Computed values

* (C2H4O2)2(Cl2) (space group P-1): r2SCAN+D4 E_f -0.50 eV per atom
* ScFe₄Ga₈ (space group I4/mmm): DFT (r2SCAN) E_f -0.22 eV per atom
* PbTiF₆ (space group Fm3̄m): DFT (r2SCAN) E_f -3.27 eV per atom
* Ti₃Cl₂ (space group P3̄m1): rev-vdW-DF2 E_f -1.00 eV per atom
* CuIn₃SnP₄ (space group R3m): r2SCAN+rVV10 E_f -0.16 eV per atom
* Rb₃Mn₄CuP₄ (space group Amm2): DFT (r2SCAN) E_f -0.45 eV per atom
* CaRu₄Ge₄Sb₂ (space group I4̄2m), without spin polarization: DFT (r2SCAN) E_f -0.39 eV per atom
* Sr₄Bi₂O (space group I4/mmm), without spin polarization: DFT (r2SCAN) E_f -1.71 eV per atom